Calculated properties

We ran LAK on r²SCAN geometries on a Ga atom (bonded to 4 O; 3.49 Å from the defect) at interstitial H (charge -1; as H on metal; nearest metals Ga at 1.5 Å, In at 3.0 Å, Ga at 3.2 Å, Ga at 3.4 Å and Ga at 3.5 Å) in low-density a-InGaZnO4 model with ρ = 4.75 g·cm⁻³ (remark: such values missed their lab check; a learned potential made the glass; usually not the lowest form at this charge) and found that its NQCC C_Q for Ga-71 is 8.2 MHz.

When a Ga atom (bonded to 4 O; 2.41 Å from the defect) at interstitial H (charge -1; as a hydroxyl; nearest metals Ga at 2.4 Å, Ga at 2.5 Å, Zn at 2.6 Å, Zn at 2.7 Å and In at 2.8 Å) in amorphous indium gallium zinc oxide with an atomic ratio of In:Ga:Zn = 1:3:2 is calculated with LAK on r²SCAN geometries (remark: such values missed their lab check; a learned potential made the glass; metals trap two of the electrons, and in HSE06 such forms are almost never as stable as charge +1), the NQCC C_Q for Ga-71 is -5.7 MHz.

When a Ga atom (bonded to 4 O; to 5 O without the defect; 3.61 Å from the defect) at an O vacancy holding two H (charge 0; as two H on metals; the missing O was bonded to 3 Ga; nearest metals Ga at 1.8 Å, Ga at 1.8 Å, Ga at 2.5 Å, Ga at 3.1 Å and Ga at 3.5 Å) in amorphous-phase Ga2O3 is calculated with LAK on r²SCAN geometries (remark: such values missed their lab check; a learned potential made the glass), the NQCC C_Q for Ga-71 is 11.5 MHz.

When a Ga atom (bonded to 4 O; 3.77 Å from the defect) at an O vacancy (charge +2; the missing O was bonded to 2 Ga and 1 Zn; nearest metals Zn at 2.2 Å, Ga at 2.3 Å, Ga at 2.3 Å, Ga at 3.0 Å and Ga at 3.2 Å) in amorphous In-Ga-Zn oxide (In:Ga:Zn = 1:2:1) is calculated with LAK on r²SCAN geometries (remark: such values missed their lab check; a learned potential made the glass; the sign means little, as η is near 1), the NQCC C_Q for Ga-71 is 7.3 MHz.

We ran HSE06 on r²SCAN geometries on a Ga atom (bonded to 4 O; to 5 O without the defect; 2.99 Å from the defect) at an O vacancy holding two H (charge +2; as one H on metal and a hydroxyl; the missing O was bonded to 3 Ga; nearest metals Ga at 1.6 Å, Ga at 2.0 Å, Ga at 2.7 Å, Ga at 3.4 Å and Ga at 3.4 Å) in amorphous GaZnO_x (Ga/Zn = 2/1) (remark: such values missed their lab check; a learned potential made the glass; includes a lasting rearrangement of the glass; the sign means little, as η is near 1) and found that its NQCC C_Q for Ga-71 is -16.3 MHz.

We ran r2SCAN on a Ga atom (bonded to 4 O; 2.73 Å from the defect) (the higher in coupling of 2 such) at an O vacancy holding two H (charge +2; as one H on metal and a hydroxyl; the missing O was bonded to 1 Ga and 3 Zn; nearest metals Ga at 1.7 Å, Zn at 2.0 Å, Zn at 2.1 Å, Zn at 2.4 Å and Ga at 3.3 Å) in amorphous indium gallium zinc oxide with an atomic ratio of In:Ga:Zn = 1:3:6 (remark: such values missed their lab check; a learned potential made the glass; includes a lasting rearrangement of the glass) and found that its NQCC C_Q for Ga-71 is 13.1 MHz and its EFG tensor asymmetry is 0.86.

We ran LAK on r²SCAN geometries on a Ga atom (bonded to 4 O; 2.95 Å from the defect) at interstitial H (charge -1; as H on metal; nearest metals In at 1.8 Å, Zn at 2.0 Å, In at 2.8 Å, In at 2.9 Å and Ga at 2.9 Å) in amorphous indium gallium zinc oxide with an atomic ratio of In:Ga:Zn = 2:1:1 (remark: such values missed their lab check; a learned potential made the glass; usually not the lowest form at this charge) and found that its NQCC C_Q for Ga-71 is 22.7 MHz.

When a Ga atom (bonded to 5 O at 1.85 to 2.03 Å) in amorphous InGaO_x (In/Ga = 1/2) (non-defective cell, melt-quench realization 2) is calculated with r2SCAN (remark: such values missed their lab check; a learned potential made the glass; the sign means little, as η is near 1), the NQCC C_Q for Ga-71 is 9.1 MHz and the EFG tensor asymmetry is 0.93.

We ran HSE06 on r²SCAN geometries on a Ga atom (bonded to 4 O at 1.82 to 1.86 Å) in amorphous Ga-Zn oxide (Ga:Zn = 1:2) (defect-free, quenched sample 2) (remark: such values missed their lab check; a learned potential made the glass) and found that its NQCC C_Q for Ga-71 is 7.9 MHz.

When a Ga atom (bonded to 5 O; 3.59 Å from the defect) at an O vacancy holding one H (charge +1; as H on metal; the missing O was bonded to 3 Ga; nearest metals Ga at 1.9 Å, Ga at 2.1 Å, Ga at 2.3 Å, In at 3.0 Å and Ga at 3.4 Å) in amorphous In-Ga oxide (In:Ga = 1:5) is calculated with r2SCAN (remark: such values missed their lab check; a learned potential made the glass), the NQCC C_Q for Ga-71 is -16.7 MHz and the EFG tensor asymmetry is 0.65.

We ran r²SCAN with semicore states on a Ga atom (bonded to 4 O at 1.84 to 1.90 Å) in amorphous InGaO_x (In/Ga = 1/1) (non-defective cell, melt-quench realization 4) (remark: such values missed their lab check; a learned potential made the glass; the sign means little, as η is near 1) and found that its NQCC C_Q for Ga-71 is 7.5 MHz.

When a Ga atom (neighbours O at 1.83, 1.85, 1.88 and 1.88 Å; nearest metal Ga at 2.87 Å; 2.8 Å from the defect) at interstitial H (charge +1; as a hydroxyl; nearest metals Ga at 2.4 Å, In at 2.7 Å, Ga at 2.8 Å, Ga at 3.0 Å and In at 3.2 Å) in amorphous InGaO_x (In/Ga = 2/1) is calculated with LAK on r²SCAN geometries (remark: such values missed their lab check; a learned potential made the glass), the NQCC C_Q for Ga-71 is -14.5 MHz and the EFG tensor asymmetry is 0.42.

We ran r²SCAN with semicore states on a Ga atom (bonded to 4 O at 1.82 to 1.88 Å) in amorphous In-Ga-Zn oxide (In:Ga:Zn = 1:1:2) (defect-free, quenched sample 2) (remark: such values missed their lab check; a learned potential made the glass) and found that its NQCC C_Q for Ga-71 is 17.5 MHz.

When a Ga atom (bonded to 4 O; 3.49 Å from the defect) at interstitial H (charge -1; as a hydroxyl; nearest metals Zn at 2.3 Å, Ga at 2.4 Å, Ga at 2.4 Å, In at 2.8 Å and In at 2.9 Å) in amorphous indium gallium zinc oxide with an atomic ratio of In:Ga:Zn = 2:2:1 is calculated with r2SCAN (remark: such values missed their lab check; a learned potential made the glass; it may ionize in a larger cell; metals trap two of the electrons, and in HSE06 such forms are almost never as stable as charge +1), the NQCC C_Q for Ga-71 is 29.1 MHz and the EFG tensor asymmetry is 0.24.

We ran LAK on r²SCAN geometries on a Ga atom (bonded to 4 O at 1.82 to 1.85 Å) in amorphous In-Ga-Zn oxide (In:Ga:Zn = 2:1:3) (defect-free, quenched sample 1) (remark: such values missed their lab check; a learned potential made the glass) and found that its NQCC C_Q for Ga-71 is 16.8 MHz.